Computed values

Crystal; System; Theory; Remark; Core-level In 3d binding-energy shift (relative to its element's mean in the defect-free film, mean over the 19 sites where it's bonded to 5 O) [eV]
non-crystalline In-Ga oxide of metal composition In:Ga = 2:1; metal with a share of the trapped electrons at an O vacancy (charge 0); r2SCAN ΔSCF; "not checked against measurements; a learned potential made the glass; some sites may ionize in a larger cell; some sites aren't minima in HSE06; some sites include a lasting rearrangement of the glass"; -0.32